First-principles data

crystal, theory, result
Pm-3m CsAu(110) on C2/m SrBi2O4(100), r2SCAN+rVV10 with HSE06 band edges, Ev(CsAu) - Ev(SrBi2O4) 1.89 eV; Ec(CsAu) - Ec(SrBi2O4) -0.572 eV
"Fm-3m NaF (100) grown on P42/mnm SnO2 (110), lattice match 2", r2SCAN+rVV10 with HSE06 band edges, Ev(NaF) - Ev(SnO2) -3.04 eV; Ec(NaF) - Ec(SnO2) 2.94 eV
Fm-3m YN(100) on P42/mnm MgSb2O6(001), r2SCAN+rVV10 with HSE06 band edges, Ev(YN) - Ev(MgSb2O6) 1.96 eV; Ec(YN) - Ec(MgSb2O6) -0.249 eV
"P63/mmc MgMoN2(10-10) on Cm ScAl3N4(010) [wurtzite (11-20)], fit 2", r2SCAN+rVV10 with HSE06 band edges, Ev(MgMoN2) - Ev(ScAl3N4) 3.25 eV; Ec(MgMoN2) - Ec(ScAl3N4) -0.509 eV
Fm-3m MgS(100) on Fd-3m MgSc2S4(110), r2SCAN+rVV10 with HSE06 band edges, Ev(MgS) - Ev(MgSc2S4) 0.0236 eV; Ec(MgS) - Ec(MgSc2S4) 1.25 eV
P-3m1 La2O3 (0001) grown on Ibam Ba2ZnSb2 (110), r2SCAN+rVV10 with HSE06 band edges, Ev(La2O3) - Ev(Ba2ZnSb2) -3.27 eV; Ec(La2O3) - Ec(Ba2ZnSb2) 1.38 eV
P4mm BaTiO3 (110) grown on P63mc InN (11-20), r2SCAN+rVV10 with HSE06 band edges, Ev(BaTiO3) - Ev(InN) -1.59 eV; Ec(BaTiO3) - Ec(InN) 1.01 eV
"F-43m AlP (110) grown on Pa-3 FeS2 (100), lattice match 2", r2SCAN+rVV10 with HSE06 band edges, Ev(AlP) - Ev(FeS2) 0.358 eV; Ec(AlP) - Ec(FeS2) 0.384 eV